Simulation summary

Q: What does r²SCAN give for Na3InP2 (P2_1/c, no. 14)?
A: The formation energy per atom is -0.54 eV/atom.

Q: What does optB88-vdW give for lead incorporated on the molybdenum sublattice (Pb_Mo) in A15 Mo3Al (Pm-3n, no. 223) (1 of 24 replaced) (remark: doubtful: it includes the strain energy of another functional's geometry)?
A: The substitution energy E_sub is 3.88 eV.

Task: estimate the BEEF-vdW result for a neutral Ge vacancy (site 1 of 2) in Y8Ge5Sn (I-4) (28-atom cell, from the pure elements) (remark: doubtful: it includes the strain energy of another functional's geometry).
Answer: defect formation energy 3.11 eV

Task: estimate the r²SCAN result for Au substituting for Pd in YPdGe2 (C2/m) (1 in 8) (remark: doubtful: the cells may differ in a second way, such as a distortion that only some of them made, so their differences needn't come from the stated change).
Answer: substitution energy E_sub 0.85 eV

Task: estimate the BLYP result for a neutral nickel vacancy (V_Ni) (site 2 of 2) in G-phase Ti6Ni7Al16 (29-atom cell, chemical potentials of the pure elements) (remark: doubtful: it includes the strain energy of another functional's geometry).
Answer: defect formation energy 2.19 eV

Task: estimate the r2SCAN+SOC result for a neutral scandium-on-yttrium antisite (Sc_Y) in YSc2Cu (Cmcm, no. 63) (32 atoms per supercell).
Answer: average DOS within approximately ±0.4 eV of the Fermi level 0.998 states/eV per atom

Q: What does rVV10 give for HfTiSe4 (P2/m)?
A: The average DOS within approximately ±0.4 eV of the Fermi level is 0.312 states/eV per atom.

Task: estimate the r²SCAN result for the (1 1 0) surface of Ta3Ru4Al (P4/mmm, no. 123) (8.6 Å thick film).
Answer: surface energy 2.45 J m-2

Task: estimate the TM result for neutral interstitial titanium (Ti_i) in HfTiSi (Pnma, no. 62) (24 atoms per supercell).
Answer: average DOS within approximately ±0.4 eV of the Fermi level 0.860 states/eV per atom

Task: estimate the r²SCAN result for the (11-20) surface of CaScCu2Ga2 (P-3m1, no. 164) (6.4 Å thick film).
Answer: average DOS within approximately ±0.2 eV of the Fermi level 0.724 states/eV per atom

Task: estimate the PBEsol result for LaInZnSe3 (P21/m).
Answer: electron effective mass m* 0.26 m₀

Task: estimate the SOGGA result for the (1 1 0) surface of WCo2Al (P4/mmm, no. 123) (9.6 Å thick film).
Answer: calculated electronic band gap 0.00 eV